Calculated properties

We ran DFT-LDA on PdZn2 (space group P-3m1) and found that its lowest q = 0 optical phonon frequency ν_opt (minus sign if imaginary) is 92.87 cm⁻¹.
When AgCu5 (space group No. 123) (uniaxial strain ∥ [110]: -0.75%) is calculated with DFT (r2SCAN) (remark: doubtful: the k-mesh, or the interpolation on it, may be too coarse), the lattice parameter a is 2.658 Å, the lattice parameter c is 10.56 Å, the minimum first-shell distance around Cu is 2.492 Å and the strain averaged over the two transverse directions is 0.304 %.